DFT results

formula; case; method; result
transition state in the aqueous cleavage of the Si-O bond of Si(CH=CH2)(CH3)2-OSiH3 (a cluster model of a silylated oxide or low-k film) by HF with H3O⁺; "3 further explicit waters, etchant at 1 mol/L, its parts already together, direct path with no adduct; at this point: Si-F forms, Si-O breaks and 3 H transfers"; ωB97M-V/SMD//B3LYP-D4; "WBI of the Si–O bond to the leaving group 0.44; IAO-derived charge of the silicon center 1.50 e; IAO atomic charge on the departing O atom -0.85 e; Wiberg bond order (WBO) of the forming silicon–fluorine bond 0.20"
the fourth transition state in the aqueous cleavage of the Si-O bond of Si(OH)3-OH by water (helped by NH3); "3 further explicit waters, etchant at 1 mol/L, associative path; at this point: Si-O breaks"; ωB97M-V/SMD//B3LYP-D4; "WBI of the Si–O bond to the leaving group 0.20; IAO-derived charge of the silicon center 1.91 e; IAO atomic charge on the departing O atom -0.78 e"